Simulation summary

HSE06 hybrid DFT gives NbO5As [P4/n, tetragonal] an atomic volume of 12.9 Å^3/atom. HSE06 hybrid DFT gives ZnSiO3 [R3c, rhombohedral] a theoretical electronic band gap of 5.83 eV. r2SCAN meta-GGA predicts that VTaS6 [Pm, monoclinic] has a site magnetic moment (max.) of 1.18 μ_B, a Js of 0.00 T, a Fermi-level spin polarization magnitude of 0.00 % and a lowest energy among non-FM spin configurations, referenced to FM of -9 meV per magnetic atom. r²SCAN+U gives NbNiAg3O5 [C2/m, monoclinic] (remark: the magnetic order is undecided) a site magnetic moment (max.) of 1.68 μ_B, a Js of 0.00 T and a lowest energy among non-FM spin configurations, referenced to FM of 0.0 meV per magnetic atom. r²SCAN+rVV10 gives Ga3S4 [P2/c, monoclinic] a total magnetic moment per atom of 0.00 Bohr magnetons per atom. r2SCAN meta-GGA gives Zr7B8N3 [R-3m, rhombohedral] a bulk modulus of 249 GPa. r²SCAN+rVV10 gives Bi2TaTi [P4bm, tetragonal] a total magnetic moment per atom of 0.01 Bohr magnetons per atom. r²SCAN+U gives Sc2FeYO6 [P6_3/mmc, hexagonal] a total magnetic moment per atom of 0.00 Bohr magnetons per atom. r2SCAN meta-GGA gives Y2Pt3Ge3 [Im-3m] an atomic volume of 19.8 Å^3/atom. r²SCAN+rVV10 gives H2Si3CO5 [Cm, monoclinic] a total magnetic moment per atom of 0.00 Bohr magnetons per atom. r²SCAN+rVV10 predicts that ordered Mg0.25Hg0.75O [C2, monoclinic] has an enthalpy of formation of -1.06 eV atom⁻¹. r2SCAN meta-GGA gives Cu2MoO6 [P-1] an enthalpy of formation of -1.23 eV atom⁻¹.